Ga2In2P3As (Pm), -0.75% biaxial strain parallel to (001) by r2SCAN -> volume 23.3 Å^3/atom
TiPt5Ge3 (Amm2) by r2SCAN -> volume 16.0 Å^3/atom
HfTiCN (P4/mmm) by PET-OMAD-S (machine-learned potential) -> min. optical phonon freq. at Γ (imag. as negative) 219.8 1/cm
TiNiCo2 (P4/mmm), at 2.5 GPa by PBEsol -> magnetic moment 0.40 μB/atom
InB7P6As2 (P3m1), +1.6% biaxial strain parallel to (0001) by r2SCAN+D3(BJ) -> strain along the (0001) plane normal -0.185 %
NbRe (Cmmm) by mBEEF -> volume 15.6 Å^3/atom
SnS (Imm2), -1% [001] uniaxial strain by rev-vdW-DF2 -> length of lattice vector a 4.138 Å, unit cell dimension b 5.813 Å, c-axis length 4.074 Å, mass density 5.109 g/cm3, mean NN distance 2.902 Å, shortest Sn nearest-neighbour distance 2.902 Å [measured: unstrained SnS (orthorhombic, Pnma): density = 5.08 g/cm³]
Ta2Sc4O11 (P-1) by HSE06 -> calculated energy band gap 5.26 eV
C22H12Se4 (P-1) by SG4 -> calculated lowest direct bandgap 1.567 eV
MgLi2SiTe4 (I-4) by PET-OMat-S (machine-learned potential) -> elastic stiffness constant C44 16.44 GPa, Poisson's ratio (Hill) 0.304, isotropic aggregate V_P 3.270 km/s, aggregate shear-wave velocity V_S 1.734 km/s, Debye characteristic temperature from elastic data 183.1 K
CdCa5 (C2/m) by PBEsol -> calculated energy band gap 0.00 eV
Sn3GaN (Cmcm) by HSE06 -> calculated energy band gap 0.00 eV
Ti4CaSrO8 (Amm2) by PBEsol -> density of states N(E) averaged over approximately E_F ± 0.4 eV 0.415 states/eV per atom
Ti4SrBa3O10 (I4/mmm) by rMS-RPBEl (remark: doubtful: it includes the strain energy of another functional's geometry) -> formation energy per atom -2.73 eV atom⁻¹
WV4 (I4/m) by PBEsol -> volume 13.5 Å^3/atom
ordered Pd4Te0.5S0.5 (P-4), +1.5% shear deformation between [110] and [001] by r2SCAN -> density of states N(E) averaged over approximately E_F ± 0.2 eV 0.459 states/eV per atom, E(ε) − E(0) 0.448 meV/atom, shear stress τ 0.592 GPa